Computed values

Q: What does PBEsol give for a Ge2LaRhZn(100) slab (space group #119) (slab thickness = 8.3 Å)?
A: The calculated energy gap is 0.00 eV.

Q: What does PBEsol give for VCo2Ge (space group I4/mmm)?
A: The calculated energy gap is 0.00 eV.

Q: What does vdW-DF2 give for BaSrSn4O6 (space group Amm2)?
A: The calculated energy gap is 1.03 eV.

Task: estimate the HSE12s result for a (100)-cut slab of Al2AuGaLa (~9 Å thick ({100} of the parent tetragonal lattice), outermost Al replaced by Sn).
Answer: calculated energy gap 0.00 eV